DFT results

NiBaSi3 [Cmcm] by r²SCAN → lightness (L*) 76, CIELAB a* (+ red, − green) 4, b* 0.00, C* (CIELAB color) 4